DFT results

compound; symmetry; functional; result
inverse spinel magnesium indium oxide; Imma; r2SCAN meta-GGA; "ρ 6.03 g cm⁻³; signed distance to the hull of all other phases (positive above) 33 meV per atom; energy of cohesion 4.68 eV atom⁻¹"
monoclinic Cu4 K2 S3; C2/m; r2SCAN meta-GGA; net magnetic moment μ 0.0 μB per atom